Calculated properties

With rev-vdW-DF2, we obtain for the reaction Ir(EtCp)(chd)* → Ir(cyclo[CH2CHCHCHCHCH])(EtCp)* + H* on Ir(211) precovered with 7.7 NH per nm² (1.82 nm² cell, chd: 1,3-cyclohexadiene) a TS C···H distance (bond cleavage) of 1.58 angstrom, a ν_imag of the transition state (magnitude, slab frozen) of 632 1/cm, a net Bader charge on the adsorbate in the activated complex of -0.15 e and a zero-point energy correction to the forward activation energy of -0.08 eV. Calculations on the gas-phase reaction MoCp2 + SiH(OSiH3)3 → MoH(Si(OSiH3)3)Cp2 (second reactant: a molecular model of a hydride; surface modeled: silica) with ωB97X-D3(BJ) yield a distance in the product between the formerly bonded H and Si atoms of 2.24 angstrom, a Mayer bond order between the formerly bonded H and Si atoms in the product of 0.12, an interatomic distance R(Mo-H) of the newly created bond in the product of 1.68 angstrom, a MBO of the newly formed Mo–H bond in the product of 0.74, an interatomic distance R(Mo-Si) of the newly created bond in the product of 2.45 angstrom and a MBO of the newly formed Mo–Si bond in the product of 0.92. With r2SCAN molecular dynamics, we obtain for the recoil ejection of As from the surface of adsorbate-free In0.5Ga0.5As(110) (kick 25° from the outward normal at a random open azimuth to the As atom, which has 2 As-In and 1 As-Ga bonds to the surface and is outermost, 1.46 nm² cell at 0 K, one trajectory after a recoil of 7.719 eV) an As kinetic energy perpendicular to the surface at 13.31 fs of 5.61 eV, an As kinetic energy perpendicular to the surface at 26.93 fs of 4.17 eV, an As kinetic energy perpendicular to the surface at 46.17 fs of 2.54 eV, an As kinetic energy perpendicular to the surface at 65.87 fs of 1.93 eV, an As kinetic energy perpendicular to the surface at 91.4 fs of 1.37 eV and an As kinetic energy perpendicular to the surface at 119.95 fs of 0.93 eV. With DFT-HSE06, we obtain for the O_i–O_i pair in hexagonal La2O3 [P-3m1] (charge -1, spin 1/2, about C1 symmetry, nucleus: O with 1 O at 1.44 Å and 4 La at 2.47 to 3.11 Å, part of the defect, 4.31 Å from the atom with the most spin) (remark: this charge is never the stable one) an isotropic part of the ¹⁷O hyperfine tensor of -0.19 MHz, an A_dip(¹⁷O) (A∥ = A_iso + 2A_dip) of 0.17 MHz, a ¹⁷O CQ of -17.9 MHz, a quadrupolar asymmetry parameter ηQ of 0.05, a spin-up minus spin-down electron count in the atom's Voronoi cell of 0.000 electrons and a p-projected spin magnetization within the atom's PAW sphere of 0.001 electrons. With r2SCAN+rVV10 on rev-vdW-DF2 geometries, we obtain for an ordered monolayer of the phosphonic acid C4H11O3P (R-PO(OH)2 → RPO3* + H2, R = butyl) on (111) face of bare rhodium (Γ = 4.02 molecules nm⁻², 1/cell) (remark: this kind of calculation missed its lab check; such changes were mostly too negative) a coating-induced work function change of -0.86 eV. With r2SCAN+rVV10, we obtain for the band of the Si-O stretch of OH bonded to Si (mixed with the bend of OH bonded to Si; motion of the slab's own bonds; 5 modes per cell) at the reacting site before the step O-H* + RuCp2 → O-Ru(C5H5)* + CpH on α-cristobalite SiO2(101) with 4.9 single silanols per nm² (1.6 nm² cell) (remark: not checked against measurements) an out-of-plane IR intensity per cell of 370 km/mol. Calculations on an O atom (bonded to 1 Ga and 2 Zn; 2.52 Å from the defect) at interstitial H (charge -1; as H on metal; nearest metals Ga at 1.6 Å, Zn at 2.2 Å, Ga at 2.5 Å, Zn at 2.9 Å and Zn at 3.0 Å) in a-Ga-Zn-O (cation ratio Ga:Zn = 1:1) with DFT-r2SCAN (remark: not checked against measurements; a learned potential made the glass; usually not the lowest form at this charge; without the cell's charged background, about 0.2 eV higher per unit of positive charge; with the core hole its sign may differ) yield an initial-state oxygen 1s core-electron binding energy minus its mean value in the film without defects of -0.76 eV and an initial-state O 1s core-level binding energy shift relative to the same atom in the defect-free structure of -0.11 eV. Calculations on Be on Ti's site in Ti [P63/mmc] with PBEsol on r2SCAN geometries (remark: not checked against measurements) yield an E_sol(Be) vs. bulk Be of 0.27 eV. Calculations on Al on Si's site next to a vacancy of C in 3C-SiC [F-43m] (3C polytype, charge 0, spin 1/2, about Cs symmetry, nucleus: C with 4 Si at 1.88 to 1.90 Å, 1.9 Å from the atom with the most spin) with DD-PBE0 on HSE06 geometries yield an isotropic HFCC for ¹³C of 14.2 MHz, an anisotropic ¹³C HFC A_aniso (A∥ = A_iso + 2A_aniso) of 2.17 MHz and a spin-up minus spin-down electron count in the atom's Voronoi cell of 0.022 electrons. Calculations on a C atom (in C7H13N2Ti; bonded to 3 H and N; one of 2 alike) of the adsorbed product of the step N-Ti(C5H5)(NMe2)2* + NH3 → N-Ti(C5H5)(NH2)(NMe2)* + HNMe2 (earlier: TiCp(NMe2)3 binds at N-H and loses NMe2 as HNMe2) on NH-terminated TiN(111) (1 ML of NH on the sites of the next N layer) (coverage = 1.08/nm2) with r2SCAN ΔSCF on r2SCAN+rVV10 geometries (remark: its lab check passed, but had no case like this; an idealized termination; the product may have lower forms; the hole is probably overscreened in this small cell) yield a C 1s binding energy (referenced to the Fermi level, calibrated to one measured line) of 286.49 eV. Calculations on a surface Si atom (bonded to 4 Ni and Si, and to O of the adsorbate; level with the adsorbate-free surface's top heavy atom) beside intact adsorbed SiMe3(OH) on bare NiSi(010), in the setting Pnma, whose b is the shortest axis (coverage 0.89 per nm²) with RPBE ΔSCF on r2SCAN+rVV10 geometries (remark: its lab check passed, but had no case like this; the thin slab distorts; the surface is metastable, as it has a lower form) yield a Si 2p3/2 binding energy (referenced to the Fermi level, calibrated to one measured line) of 100.12 eV and a Si 2p3/2 relative binding energy (substrate line set to zero) of 0.45 eV. Calculations on an N dangling bond (back-bonded to two Si atoms) with added H near the Si3N4/Si(001) interface (3.3 Å from interface 2 on the amorphous Si3N4 side) with DFT-HSE06 (remark: one site in one model; a lower structure may be missing; not checked against measurements) yield an energy gained by binding H, relative to interstitial H 4.3 Å into a-Si3N4, for EF at the Si valence-band edge of 1.78 eV, a H dissociation energy to an interstitial site 4.3 Å into a-Si3N4, EF at the silicon midgap (positive if bound) of 1.78 eV and an energy gained by binding H, relative to interstitial H 4.3 Å into a-Si3N4, for EF at the Si conduction-band edge of 1.62 eV. With DFT-r2SCAN, we obtain for an O atom (bonded to 2 In and 1 Ga; 3.35 Å from the defect) at two interstitial H from a split H2 (charge 0; as one H on metal and a hydroxyl; the metals nearest to either H are In at 1.8 Å, Ga at 2.6 Å, In at 2.7 Å, In at 2.7 Å and In at 2.8 Å) in a-In-Ga-O (cation ratio In:Ga = 2:1) (remark: not checked against measurements; a learned potential made the glass; with the core hole its sign may differ) an initial-state oxygen 1s core-electron binding energy minus its mean value in the film without defects of -0.06 eV and an initial-state O 1s core-level binding energy shift relative to the same atom in the defect-free structure of 0.01 eV. With RPBE, we obtain for H at the Σ7 (321)[-111] symmetric tilt grain boundary in bcc W (one solute atom per 0.94 nm²) (remark: only its sign in r2SCAN was checked against measurements) a Rice-Wang strengthening energy per solute atom (positive = strengthening, negative = embrittling), solute left at its as-cleaved site of -0.60 eV. With HSE06-D3(BJ)//r2SCAN+rVV10, we obtain for the etch step (*Ge)SiH(OH)2 + H2O(g) → *GeH + SiH(OH)3(g) (H2O breaking the last Si-Ge back bond) on Ge(111), with one H on each top Ge atom (1.25 nm² cell) (remark: its k-points omit Γ, so the gap may be too wide) an E_LUMO − E_vac of the slab (after the step, any gaseous product desorbed) of -3.05 eV. Calculations on Sc_Hf in ferroelectric orthorhombic HfO2 (charge +1, spin 1, about C1 symmetry, nucleus: Sc with 7 O at 2.08 to 2.28 Å, part of the defect, 2.15 Å from the atom with the most spin) with PBEsol on HSE06 geometries (remark: a lower, rearranged state exists; the electron may be partly the host's own) yield a spin-up minus spin-down electron count in the atom's Voronoi cell of -0.017 electrons.